We ran PBEsol on polar orthorhombic (Pca21) HfO2 with Zr on 75% of the cation sites (stress-free, one quasi-random Zr24Hf8O64 cell, uniform polarization reversal with oxygen crossing the cation planes, through Pbcm) (remark: not checked against measurements) and found that its ferroelectric switching barrier is 143.3 meV per formula unit, its reaction energy of polarization switching, E$_{final}$ − E$_{initial}$, without dopant rearrangement is 0.0 meV per formula unit and its c-axis spontaneous polarization, half the polarization change on switching is 66.6 μC/cm².
When Er-doped wurtzite GaN with Er on 41.7% of cation sites (0 GPa, one Ga$_{28}$Er$_{20}$N$_{48}$ quasirandom supercell, lowest of the unconstrained ferroelectric switching paths found, 48 formula units) is calculated with HSE06 on r2SCAN+rVV10 geometries (remark: not checked against measurements), the ferroelectric switching barrier is 49.0 meV per formula unit.
When Gd-doped wurtzite Ga$_{0.75}$Sc$_{0.25}$N with Gd on 2.08% of cation sites (0 GPa, one Ga$_{35}$Sc$_{12}$GdN$_{48}$ quasirandom supercell, lowest of the unconstrained ferroelectric switching paths found, 48 formula units) is calculated with r2SCAN+rVV10 (remark: not checked against measurements), the ferroelectric switching barrier is 93.6 meV per formula unit.
We ran r2SCAN on ZrO$_2$:Mg (Pca2₁, 6.25% cation-site substitution, 3.12% of O sites vacant for charge balance) (at zero stress, one Zr$_{30}$Mg$_2$O$_{62}$ SQS realization, spatially uniform switching, roles of polar and spacer layers exchanged) (remark: not checked against measurements) and found that its ferroelectric switching barrier is 28.2 meV per formula unit, its reaction energy of polarization switching, E$_{final}$ − E$_{initial}$, without dopant rearrangement is 24.1 meV per formula unit and its c-axis spontaneous polarization, half the polarization change on switching is 41.0 μC/cm².
We ran LDA on Y-doped wurtzite GaN with Y on 33.3% of cation sites ((0001) film with ε$_{xx}$ = ε$_{yy}$ = +1% in the film plane, one Ga$_{32}$Y$_{16}$N$_{48}$ SQS supercell, all dipoles reversed together via the layered hexagonal structure) (remark: not checked against measurements) and found that its ferroelectric switching barrier is 280.0 meV per formula unit and its reaction energy of polarization switching, E$_{final}$ − E$_{initial}$, without dopant rearrangement is -0.2 meV per formula unit.
When wurtzite AlN with Mg on 16.7% of the cation sites and V on 8.33% of the cation sites (stress-free, one quasi-random Al36Mg8V4N48 cell, uniform polarization reversal through the layered hexagonal structure) is calculated with PBEsol (remark: not checked against measurements), the ferroelectric switching barrier is 119.6 meV per formula unit, the reaction energy of polarization switching, E$_{final}$ − E$_{initial}$, without dopant rearrangement is 6.6 meV per formula unit and the c-axis spontaneous polarization, half the polarization change on switching is 130.0 μC/cm².
When polar orthorhombic (Pca21) Hf$_{0.5}$Zr$_{0.5}$O$_2$ with C on 3.12% of the cation sites (stress-free, one Zr$_{16}$Hf$_{15}$CO$_{64}$ SQS, homogeneous ferroelectric reversal along the tetragonal-mediated path) is calculated with PBEsol (remark: not checked against measurements; the tetragonal structure is distorted), the ferroelectric switching barrier is 82.6 meV per formula unit, the reaction energy of polarization switching, E$_{final}$ − E$_{initial}$, without dopant rearrangement is 0.1 meV per formula unit and the c-axis spontaneous polarization, half the polarization change on switching is 52.0 μC/cm².
We ran PBEsol on Hf$_{0.5}$Zr$_{0.5}$O$_2$:Pb (Pca2₁, 9.38% cation-site substitution, 4.69% of O sites vacant for charge balance) (0 GPa, one Zr$_{15}$Hf$_{14}$Pb$_3$O$_{61}$ quasirandom supercell, lowest of the unconstrained ferroelectric switching paths found, 32 formula units) (remark: not checked against measurements) and found that its ferroelectric switching barrier is 41.0 meV per formula unit.
We ran HSE06 on r2SCAN+rVV10 geometries on Lu-doped wurtzite AlN with Lu on 8.33% of cation sites ((0001) film with ε$_{xx}$ = ε$_{yy}$ = -3% in the film plane, one Al$_{44}$Lu$_4$N$_{48}$ SQS supercell, all dipoles reversed together via the layered hexagonal structure) (remark: not checked against measurements) and found that its ferroelectric switching barrier is 657.7 meV per formula unit.
When polar orthorhombic (Pca21) Hf0.25Zr0.75O2 with Ge on 6.25% of the cation sites (stress-free, one quasi-random Zr23Hf7Ge2O64 cell, uniform polarization reversal with oxygen crossing the cation planes, through Pbcm) is calculated with LDA (remark: not checked against measurements), the ferroelectric switching barrier is 142.2 meV per formula unit, the reaction energy of polarization switching, E$_{final}$ − E$_{initial}$, without dopant rearrangement is 0.4 meV per formula unit and the c-axis spontaneous polarization, half the polarization change on switching is 75.3 μC/cm².
We ran r2SCAN on polar orthorhombic (Pca21) ZrO$_2$ with Ce on 6.25% of the cation sites (film orientation (001), biaxial strain +1%, one Zr$_{30}$Ce$_2$O$_{64}$ SQS, switching path: uniform, via tetragonal) (remark: not checked against measurements) and found that its ferroelectric switching barrier is 33.6 meV per formula unit, its reaction energy of polarization switching, E$_{final}$ − E$_{initial}$, without dopant rearrangement is 2.6 meV per formula unit and its c-axis spontaneous polarization, half the polarization change on switching is 44.7 μC/cm².
When ZrO$_2$ in the polar orthorhombic Pca2_1 phase ((001) film, biaxial strain ε = -3%, uniform switching, tetragonal pathway) is calculated with r2SCAN+rVV10 (remark: not checked against measurements), the ferroelectric switching barrier is 49.2 meV per formula unit and the c-axis spontaneous polarization, half the polarization change on switching is 64.3 μC/cm².
When HfO$_2$:Sc (Pca2₁, 18.8% cation-site substitution, 4.69% of O sites vacant for charge balance) (at zero stress, one Hf$_{26}$Sc$_6$O$_{61}$ SQS realization, spatially uniform switching, roles of polar and spacer layers exchanged) is calculated with PBEsol (remark: not checked against measurements; the polar phase is strongly distorted; a more distorted form of the stress-free polar phase is lower), the ferroelectric switching barrier is 47.0 meV per formula unit, the reaction energy of polarization switching, E$_{final}$ − E$_{initial}$, without dopant rearrangement is 46.0 meV per formula unit and the c-axis spontaneous polarization, half the polarization change on switching is 38.2 μC/cm².
We ran r2SCAN on Ga-doped wurtzite Al$_{0.67}$Sc$_{0.33}$N with Ga on 16.7% of cation sites ((0001) film with ε$_{xx}$ = ε$_{yy}$ = -1% in the film plane, one Al$_{24}$Sc$_{16}$Ga$_8$N$_{48}$ SQS supercell, all dipoles reversed together via the layered hexagonal structure) (remark: not checked against measurements) and found that its ferroelectric switching barrier is 343.7 meV per formula unit and its reaction energy of polarization switching, E$_{final}$ − E$_{initial}$, without dopant rearrangement is 1.6 meV per formula unit.
When HfO$_2$:Ca (Pca2₁, 3.12% cation-site substitution, 1.56% of O sites vacant for charge balance) ((111) layer, -1% biaxial strain, one quasi-random Hf$_{31}$CaO$_{63}$ structure, lowest polarization-inversion path found with no constraint on the path, 32 formula units) is calculated with r2SCAN+rVV10 (remark: not checked against measurements), the ferroelectric switching barrier is 40.8 meV per formula unit.
We ran LDA on polar orthorhombic (Pca21) ZrO2 with Ba on 3.12% of the cation sites and compensating vacancies on 1.56% of the O sites ((111) film at -1% biaxial strain, one quasi-random Zr31BaO63 cell, lowest unconstrained path found for polarization reversal in 32 formula units) (remark: not checked against measurements) and found that its ferroelectric switching barrier is 34.8 meV per formula unit.
We ran LDA on polar orthorhombic (Pca21) Hf$_{0.5}$Zr$_{0.5}$O$_2$ with Ce on 6.25% of the cation sites (film orientation (111), biaxial strain +2%, one Hf$_{15}$Zr$_{15}$Ce$_2$O$_{64}$ SQS, switching path: uniform, via tetragonal) (remark: not checked against measurements; the tetragonal structure is distorted) and found that its ferroelectric switching barrier is 33.6 meV per formula unit, its reaction energy of polarization switching, E$_{final}$ − E$_{initial}$, without dopant rearrangement is -4.8 meV per formula unit and its c-axis spontaneous polarization, half the polarization change on switching is 48.6 μC/cm².
When HfO$_2$:Ba (Pca2₁, 3.12% cation-site substitution, 1.56% of O sites vacant for charge balance) (film orientation (111), biaxial strain +3%, one Hf$_{31}$BaO$_{63}$ SQS, switching path: uniform, via Pbcm, oxygen through the cation planes) is calculated with r2SCAN+rVV10 (remark: not checked against measurements), the ferroelectric switching barrier is 176.1 meV per formula unit, the reaction energy of polarization switching, E$_{final}$ − E$_{initial}$, without dopant rearrangement is 1.2 meV per formula unit, the c-axis spontaneous polarization, half the polarization change on switching is 73.2 μC/cm² and the P$_s$ (⊥ film plane) is 41.2 μC/cm².
When wurtzite GaN with Sc on 8.33% of the cation sites ((0001) film at +2% biaxial strain, one quasi-random Ga44Sc4N48 cell, uniform polarization reversal through the layered hexagonal structure) is calculated with PBEsol (remark: not checked against measurements), the ferroelectric switching barrier is 392.5 meV per formula unit and the reaction energy of polarization switching, E$_{final}$ − E$_{initial}$, without dopant rearrangement is 0.0 meV per formula unit.
When polar orthorhombic (Pca21) ZrO2 with Sc on 6.25% of the cation sites and F on 3.12% of the anion sites (stress-free, one quasi-random Zr30Sc2O62F2 cell, uniform polarization reversal through the tetragonal structure) is calculated with r2SCAN+rVV10 (remark: not checked against measurements), the ferroelectric switching barrier is 46.5 meV per formula unit, the reaction energy of polarization switching, E$_{final}$ − E$_{initial}$, without dopant rearrangement is 7.2 meV per formula unit and the c-axis spontaneous polarization, half the polarization change on switching is 50.9 μC/cm².
When ZrO$_2$:Yb (Pca2₁, 6.25% cation-site substitution, 1.56% of O sites vacant for charge balance) (0 GPa, one Zr$_{30}$Yb$_2$O$_{63}$ quasirandom supercell, lowest of the unconstrained ferroelectric switching paths found, 32 formula units) is calculated with r2SCAN+rVV10 (remark: not checked against measurements), the ferroelectric switching barrier is 26.6 meV per formula unit.
When polar Pca2₁ ZrO$_2$ with cation-site fractions of 3.12% Sc and 3.12% Ta (stress-free, one Zr$_{30}$ScTaO$_{64}$ SQS, homogeneous ferroelectric reversal, oxygen shifting across the cation planes via the Pbcm phase) is calculated with PBEsol (remark: not checked against measurements), the ferroelectric switching barrier is 135.2 meV per formula unit, the reaction energy of polarization switching, E$_{final}$ − E$_{initial}$, without dopant rearrangement is -0.2 meV per formula unit and the c-axis spontaneous polarization, half the polarization change on switching is 66.6 μC/cm².
When ZrO$_2$:Mg (Pca2₁, 3.12% cation-site substitution, 1.56% of O sites vacant for charge balance) (film orientation (001), biaxial strain +3%, one Zr$_{31}$MgO$_{63}$ SQS, switching path: uniform, via Pbcm, oxygen through the cation planes) is calculated with PBEsol (remark: not checked against measurements), the ferroelectric switching barrier is 142.5 meV per formula unit, the reaction energy of polarization switching, E$_{final}$ − E$_{initial}$, without dopant rearrangement is 0.0 meV per formula unit and the c-axis spontaneous polarization, half the polarization change on switching is 71.5 μC/cm².
When polar Pca2₁ ZrO$_2$ with cation-site fractions of 3.12% Y and 3.12% Nb (0 GPa, one Zr$_{30}$YNbO$_{64}$ quasirandom supercell, lowest of the unconstrained ferroelectric switching paths found, 32 formula units) is calculated with r2SCAN+rVV10 (remark: not checked against measurements), the ferroelectric switching barrier is 32.5 meV per formula unit.
We ran r2SCAN on ZrO$_2$:Sr (Pca2₁, 3.12% cation-site substitution, 1.56% of O sites vacant for charge balance) (film orientation (111), biaxial strain -2%, one Zr$_{31}$SrO$_{63}$ SQS, switching path: uniform, via tetragonal) (remark: not checked against measurements) and found that its ferroelectric switching barrier is 43.5 meV per formula unit, its reaction energy of polarization switching, E$_{final}$ − E$_{initial}$, without dopant rearrangement is 34.1 meV per formula unit and its c-axis spontaneous polarization, half the polarization change on switching is 49.5 μC/cm².
We ran LDA on w-ZnO (ε = -1% (biaxial), (0001) film, collective wurtzite-to-wurtzite inversion via the layered-hexagonal geometry) (remark: not checked against measurements) and found that its ferroelectric switching barrier is 331.6 meV per formula unit.
We ran r2SCAN+rVV10 on polar orthorhombic (Pca21) Hf0.5Zr0.5O2 with In on 12.5% of the cation sites and Ta on 12.5% of the cation sites (stress-free, one quasi-random Hf12Zr12In4Ta4O64 cell, uniform polarization reversal through the tetragonal structure) (remark: not checked against measurements) and found that its ferroelectric switching barrier is 60.5 meV per formula unit, its reaction energy of polarization switching, E$_{final}$ − E$_{initial}$, without dopant rearrangement is -0.9 meV per formula unit and its c-axis spontaneous polarization, half the polarization change on switching is 53.0 μC/cm².
We ran HSE06 on r2SCAN+rVV10 geometries on polar orthorhombic (Pca21) Hf0.5Zr0.5O2 with Gd on 6.25% of the cation sites and compensating vacancies on 1.56% of the O sites ((001) film at -3% biaxial strain, one quasi-random Hf15Zr15Gd2O63 cell, uniform polarization reversal with oxygen crossing the cation planes, through Pbcm) (remark: not checked against measurements) and found that its ferroelectric switching barrier is 130.8 meV per formula unit.
We ran LDA on polar orthorhombic (Pca21) HfO2 with Sc on 3.12% of the cation sites and Nb on 3.12% of the cation sites (stress-free, one quasi-random Hf30ScNbO64 cell, uniform polarization reversal through the tetragonal structure) (remark: not checked against measurements) and found that its ferroelectric switching barrier is 75.6 meV per formula unit, its reaction energy of polarization switching, E$_{final}$ − E$_{initial}$, without dopant rearrangement is -0.1 meV per formula unit and its c-axis spontaneous polarization, half the polarization change on switching is 57.1 μC/cm².
When La-doped wurtzite Al$_{0.67}$Sc$_{0.33}$N with La on 8.33% of cation sites ((0001) film with ε$_{xx}$ = ε$_{yy}$ = +2% in the film plane, one Al$_{28}$Sc$_{16}$La$_4$N$_{48}$ SQS supercell, all dipoles reversed together via the layered hexagonal structure) is calculated with r2SCAN (remark: not checked against measurements), the ferroelectric switching barrier is 201.3 meV per formula unit, the reaction energy of polarization switching, E$_{final}$ − E$_{initial}$, without dopant rearrangement is 10.2 meV per formula unit and the c-axis spontaneous polarization, half the polarization change on switching is 92.6 μC/cm².
When Hf$_{0.5}$Zr$_{0.5}$O$_2$ (polar orthorhombic, Pca2_1) co-doped with La on 6.25% and Ga on 6.25% of cation sites, with charge-compensating vacancies on 3.12% of the O sublattice (0 GPa, one Hf$_{14}$Zr$_{14}$La$_2$Ga$_2$O$_{62}$ quasirandom supercell, lowest of the unconstrained ferroelectric switching paths found, 32 formula units) is calculated with PBEsol (remark: not checked against measurements; the path passes a structure below both polar states), the ferroelectric switching barrier is 11.6 meV per formula unit.
When wurtzite AlN with 16.7% Ca and 16.7% Ti on the cation sublattice (0 GPa, one Al$_{32}$Ca$_8$Ti$_8$N$_{48}$ quasirandom supercell, lowest of the unconstrained ferroelectric switching paths found, 48 formula units) is calculated with r2SCAN (remark: not checked against measurements), the ferroelectric switching barrier is 59.9 meV per formula unit.